Computed values

Within PBEsol, Na2WO2F4 (C2/m) (remark: without LO-TO splitting) is found to have a maximum zone-center phonon frequency (no LO-TO splitting) of 881 cm⁻¹.

Within r²SCAN+D3(BJ), Hf4ZrS9Te (P3m1) (+3% [11-20] uniaxial strain, lateral dimensions fixed) (remark: without LO-TO splitting) is found to have a maximum zone-center phonon frequency (no LO-TO splitting) of 339 cm⁻¹.

Within r2SCAN, Hg4S3Se (Pmm2) (remark: without LO-TO splitting) is found to have a maximum zone-center phonon frequency (no LO-TO splitting) of 267 cm⁻¹.

Within PBEsol, Ba2IrH5 (I4mm) (remark: without LO-TO splitting) is found to have a maximum zone-center phonon frequency (no LO-TO splitting) of 1915 cm⁻¹.